{"formula": "cubic O2 Pu1", "sg": "Fm-3m", "case": "neutral vacancy on the oxygen sublattice (V_O), 24-atom cell", "xc": "HSE06", "remark": "doubtful: the cells may be in different spin or electronic states, so their differences needn't come from the stated change", "density of states within about 0.4 eV of the Fermi level [states/eV per atom]": 0.327}
{"formula": "Ba2MgAg3Zn4", "sg": "P-4m2", "case": "neutral Ag interstitial, 30-atom cell", "xc": "MGGAC", "density of states within about 0.4 eV of the Fermi level [states/eV per atom]": 0.536}
{"formula": "tetragonal Ba1 Ga4 Zn3", "sg": "P4/mmm", "xc": "r2SCAN+SOC", "remark": "doubtful", "density of states within about 0.4 eV of the Fermi level [states/eV per atom]": 0.349}
{"formula": "tetragonal Al2 Ni2 Pt1 Ru1", "sg": "P4mm", "xc": "HISS", "density of states within about 0.4 eV of the Fermi level [states/eV per atom]": 0.525}
{"formula": "tetragonal Hf5 In1", "sg": "P4/mmm", "case": "neutral vacancy on the indium sublattice (V_In), 24-atom cell", "xc": "LDA", "density of states within about 0.4 eV of the Fermi level [states/eV per atom]": 1.200}
{"formula": "tetragonal Cd11 Eu1", "sg": "I4_1/amd", "case": "neutral helium in an interstitial position (He_i), 24-atom cell", "xc": "MGGAC", "density of states within about 0.4 eV of the Fermi level [states/eV per atom]": 0.480, "spin polarisation near the Fermi level [%]": 54.20, "net spin moment of the cell [μB]": 14.18, "largest spin moment on one atom [μB]": 6.610}
{"formula": "MgCu9Sn2", "sg": "C2/m", "case": "neutral Cu vacancy (site 3 of 3), 36-atom cell", "xc": "PBEsol", "density of states within about 0.4 eV of the Fermi level [states/eV per atom]": 0.355}
{"formula": "triclinic Ag5 Al9 Ca6 Pd1", "sg": "P1", "case": "far pair", "xc": "HSE06", "density of states within about 0.4 eV of the Fermi level [states/eV per atom]": 0.369}
{"formula": "monoclinic S2 Se6 Ta1 W3", "sg": "Pm", "case": "substitutional arsenic impurity at the selenium site (As_Se) (site 5 of 6), 1 in 12", "xc": "TASK", "density of states within about 0.4 eV of the Fermi level [states/eV per atom]": 0.337}
{"formula": "tetragonal Ir3 Ni1 Si2", "sg": "P-4m2", "case": "neutral vacancy on the nickel sublattice (V_Ni), 24-atom cell", "xc": "AM05", "density of states within about 0.4 eV of the Fermi level [states/eV per atom]": 0.702}
{"formula": "trigonal Ge1 Pd1 Ti1", "sg": "P31m", "case": "substitutional platinum impurity at the titanium site (Pt_Ti), 1 in 9", "xc": "PBEsol", "density of states within about 0.4 eV of the Fermi level [states/eV per atom]": 0.698}
{"formula": "cubic Mo6 Pb1 Sn1", "sg": "Pm-3", "xc": "r2SCAN", "density of states within about 0.4 eV of the Fermi level [states/eV per atom]": 0.577, "energy of mixing from Mo3Sn and Mo3Pb in the Pm-3n structure [meV/atom]": 1.170}
{"formula": "orthorhombic Ge6 Ta1 Ti2", "sg": "C222", "case": "substitutional gallium impurity at the germanium site (Ga_Ge) (next to 5 Ge, 1 Ta and 4 Ti), 1 in 24", "xc": "PBEsol", "density of states within about 0.4 eV of the Fermi level [states/eV per atom]": 0.374}
{"formula": "BaRh2GaAs", "sg": "I4mm", "case": "Bi substituting for As, 1 in 5", "xc": "PBEsol", "density of states within about 0.4 eV of the Fermi level [states/eV per atom]": 0.388}
{"formula": "cubic Cu1 In1 Ni4", "sg": "F-43m", "case": "neutral nitrogen in an interstitial position (N_i), 24-atom cell", "xc": "HSE06", "remark": "not the ground state; doubtful", "density of states within about 0.4 eV of the Fermi level [states/eV per atom]": 0.557}
{"formula": "Ti8N3O", "sg": "C2/m", "xc": "HSE06", "density of states within about 0.4 eV of the Fermi level [states/eV per atom]": 0.486}
{"formula": "hexagonal Ba1 Ru1 Y3", "sg": "P6_3/mmc", "xc": "r2SCAN+D3(BJ)", "density of states within about 0.4 eV of the Fermi level [states/eV per atom]": 0.946}
{"formula": "orthorhombic Pt4 Sr3 Zn4", "sg": "Immm", "case": "neutral antisite zinc on the platinum sublattice (Zn_Pt) (3-fold site), 33-atom cell", "xc": "AM05", "density of states within about 0.4 eV of the Fermi level [states/eV per atom]": 0.367}
{"formula": "Sc10Sb3As3", "sg": "P-62m", "xc": "HSE12s", "density of states within about 0.4 eV of the Fermi level [states/eV per atom]": 0.616}
{"formula": "cubic Al4 Ba1 Sr1", "sg": "F-43m", "case": "neutral vacancy on the aluminum sublattice (V_Al), 24-atom cell", "xc": "LAK", "density of states within about 0.4 eV of the Fermi level [states/eV per atom]": 0.465}
{"formula": "rhombohedral Co1 Ru1 Si3 V1", "sg": "R3m", "case": "neutral vacancy on the ruthenium sublattice (v_Ru), 24-atom cell", "xc": "MS1", "density of states within about 0.4 eV of the Fermi level [states/eV per atom]": 0.435}
{"formula": "cubic Ni4 Pd1 Ti1", "sg": "F-43m", "case": "neutral vacancy on the titanium sublattice (V_Ti), 24-atom cell", "xc": "HSE06", "density of states within about 0.4 eV of the Fermi level [states/eV per atom]": 0.671}
{"formula": "triclinic Sb1 Si2 Te3 Y6", "sg": "P-1", "case": "neutral antisite antimony on the tellurium sublattice (Sb_Te) (site 1 of 2), 36-atom cell", "xc": "LDA", "density of states within about 0.4 eV of the Fermi level [states/eV per atom]": 0.221}
{"formula": "Nb12Pd3In", "sg": "Pmmm", "case": "neutral Pd vacancy (site 1 of 2), 32-atom cell", "xc": "r2SCAN+SOC", "density of states within about 0.4 eV of the Fermi level [states/eV per atom]": 1.037}